Simulation summary

CoNiInSb (Pmma, no. 51); r2SCAN+rVV10; mean density of states in a window of roughly ±0.4 eV centred on E$_{F}$ 0.542 states/eV per atom; spin polarisation near the Fermi level -19.02 %; max. atomic spin moment m$_{s}$ 1.278 μB